First-principles data

Mo (space group Im-3m), cleavage through a sheet of Ir on Mo sites in the (100) plane, 2.52 Ir per nm² or 1 per 4 primitive cells of the plane, neutral cell, cut between atomic planes 1.58 Å apart by RPBE on rescaled r2SCAN geometries (remark: the same calculation in r2SCAN missed its lab check; may be of another magnetic state) → change in relaxed cleavage energy per iridium atom (energy of segregation from the crystal to the cleaved surface, negative means embrittlement) -1.53 eV, relative change in relaxed work of separation with respect to the pure crystal -10.2 %